{"compound": "(2×2) phase of oxygen on Ru(0001) (0.25 monolayer, threefold hcp sites) after fluorine adsorption to a coverage of 15.9 atoms nm⁻²", "system": "1.01 nm² supercell", "method": "r2SCAN+rVV10", "remark": "a rebuilt layer, which a real surface needn't reach; from a provisional projection", "mean ICOHP of the intact back bonds to O, Ru before the modification (lifted surface Ru bonded to 5 F of the added atoms) [eV]": -2.11, "mean ICOHP of the intact back bonds to O, Ru after the modification (lifted surface Ru bonded to 5 F of the added atoms) [eV]": -2.41}